{"compound": "(01-18) ZrNb3C4 surface", "space_group": "R-3m", "system": "terminated by ZrNb3C4 over ZrNb3C4", "method": "DFT-r2SCAN", "outward shift δz of outer C atoms with respect to mid-slab [Å]": 0.02, "outward shift δz of outer Nb atoms with respect to mid-slab [Å]": -0.16, "outward shift δz of outer Zr atoms with respect to mid-slab [Å]": 0.00}
{"compound": "(10-10) 2H-barium manganese trioxide surface", "space_group": "P6_3/mmc", "system": "terminated by Ba over O", "method": "r2SCAN+U", "outward shift δz of outer Ba atoms with respect to mid-slab [Å]": -0.23}
{"compound": "(010) CsAg3Se2 surface", "space_group": "C2/m", "system": "terminated by CsAg3Se2 over CsAg3Se2", "method": "r2SCAN+rVV10", "outward shift δz of outer Se atoms with respect to mid-slab [Å]": 0.21, "outward shift δz of outer Cs atoms with respect to mid-slab [Å]": 0.14}
{"compound": "GdH3", "space_group": "P63/mmc", "system": "(10-10) surface, ending in half a plane of H over GdH2", "method": "DFT-r2SCAN", "outward shift δz of outer H atoms with respect to mid-slab [Å]": 0.03}
{"compound": "(011) Y3SbTe2 surface", "space_group": "Immm", "system": "terminated by a half-occupied layer of Y over Te, Y and Sb", "method": "r2SCAN+rVV10", "outward shift δz of outer Y atoms with respect to mid-slab [Å]": -0.50}
{"compound": "(1-12) Zr6CuO surface", "space_group": "P-1", "system": "terminated by Zr over Zr4CuO", "method": "DFT-r2SCAN", "outward shift δz of outer Zr atoms with respect to mid-slab [Å]": -0.01}
{"compound": "NiSi2", "space_group": "Fm-3m", "system": "(100) surface, ending in half a plane of Ni over 2 Si", "method": "DFT-r2SCAN", "outward shift δz of outer Ni atoms with respect to mid-slab [Å]": -0.44}
{"compound": "(100) YAgBi2 surface", "space_group": "P4/nmm", "system": "terminated by YAgBi2 over YAgBi2", "method": "r2SCAN+rVV10", "outward shift δz of outer Y atoms with respect to mid-slab [Å]": -0.38, "outward shift δz of outer Ag atoms with respect to mid-slab [Å]": -0.47, "outward shift δz of outer Bi atoms with respect to mid-slab [Å]": 0.31}
{"compound": "SbAsS3", "space_group": "Pnma", "system": "(102) surface, ending in half a plane of S over Sb", "method": "r2SCAN+rVV10", "outward shift δz of outer S atoms with respect to mid-slab [Å]": 0.00}
{"compound": "(101) Rh2CoSn surface", "space_group": "I4/mmm", "system": "terminated by a half-occupied layer of Co over Rh", "method": "DFT-r2SCAN", "outward shift δz of outer Co atoms with respect to mid-slab [Å]": -0.28}
{"compound": "(110) L12 trititanium aluminide surface", "system": "terminated by a half-occupied layer of TiAl over 2 Ti", "method": "DFT-r2SCAN", "outward shift δz of outer Ti atoms with respect to mid-slab [Å]": -0.14, "outward shift δz of outer Al atoms with respect to mid-slab [Å]": -0.03}
{"compound": "(102) CaNiGa6 surface", "space_group": "P4/mmm", "system": "terminated by Ga over 2 Ga", "method": "DFT-r2SCAN", "outward shift δz of outer Ga atoms with respect to mid-slab [Å]": -0.34}